Calculated properties

an O vacancy near the interface of SiO2 on Si3N4 (model 2), 2.2 Å into the amorphous SiO2 from interface 1, at a site bonded to 2 Si
functional: HISS
remark: one site in one model; a metastable level in HSE06; the same calculation in HSE06 missed its lab check
thermodynamic charge-state transition energy (+2/+1) measured from the valence band top of amorphous Si3N4: 0.90 eV
thermodynamic charge-state transition energy (+1/0) measured from the valence band top of amorphous Si3N4: 0.52 eV